DFT results

transition-state theory on r2SCAN+rVV10 predicts that bis(ethylcyclopentadienyl)ruthenium adsorbed on a full inhibitor layer of (tert-butyl)(dimethylamino)dimethylsilane (bound by SiMe2(tBu)(NMe2) → SiC8H20N* + ½ H2; 1.9 per nm²), less one molecule per cell, on clean (0001) facet of Ru (1.57 nm² supercell, gas pressure 10 Pa) (remark: not checked against measurements; the inhibitors move aside, over an unknown barrier; with estimated vibrations) has a lg θeq for molecular adsorption at 250 °C, with no reactions considered of 0.0. transition-state theory on optB88-vdW//r2SCAN+rVV10 predicts that Mo(CO)6 adsorbed on OCH3-functionalized α-cristobalite SiO2(101) (4.9 groups nm⁻²) (1.63 nm² supercell, gas pressure 10 Pa) (remark: not checked against measurements; a lower, reacted state exists) has a lg θeq for molecular adsorption at 250 °C, with no reactions considered of -7.7. transition-state theory on optB88-vdW//r2SCAN+rVV10 gives (cyclopentadienyl)tris(dimethylamido)zirconium adsorbed on a full inhibitor layer of butanethiol (bound by BuSH → C4H9S* + ½ H2; 5.6 per nm²), less one molecule per cell, on pristine TiN(100) (1.78 nm² supercell, gas pressure 10 Pa) (remark: not checked against measurements; its electronic state is in doubt; the reference layer relaxed to a lower form; with estimated vibrations) a lg θeq for molecular adsorption at 250 °C, with no reactions considered of -7.8. transition-state theory on rev-vdW-DF2//r2SCAN+rVV10 predicts that GaCl3 adsorbed on a full inhibitor layer of aniline (bound by aniline + OH* → C6H6N* + H2O; 4.2 per nm²) on amorphous HfO2 with 6.7 OH/nm² (1.19 nm² supercell, gas pressure 10 Pa) (remark: not checked against measurements; one patch of a glass that a learned potential made; with estimated vibrations) has a lg θeq for molecular adsorption at 250 °C, with no reactions considered of -5.3. transition-state theory on rev-vdW-DF2//r2SCAN+rVV10 gives HfI4 adsorbed on a full inhibitor layer of butylphosphonic acid (bound by BuPO3H2 → PC4H10O3* + ½ H2; 5.4 per nm²), less one molecule per cell, on clean (111) facet of Cu (1.48 nm² supercell, gas pressure 10 Pa) (remark: not checked against measurements; the reference layer relaxed to a lower form; with estimated vibrations) a lg θeq for molecular adsorption at 250 °C, with no reactions considered of -11.6. transition-state theory on rev-vdW-DF2//r2SCAN+rVV10 gives MoCl5 adsorbed on a full inhibitor layer of pinacolborane (bound by HBpin → BC6H12O2* + ½ H2; 2.7 per nm²) on bare W(110) (1.48 nm² cell, gas at 10 Pa) (remark: not checked against measurements; each molecule is taken to wait as the bound ion; it binds more strongly between the inhibitors; the adsorbed precursor is ionized, so this holds only at about one per cell; with estimated vibrations) a lg θeq for molecular adsorption at 400 °C, with no reactions considered of -0.5.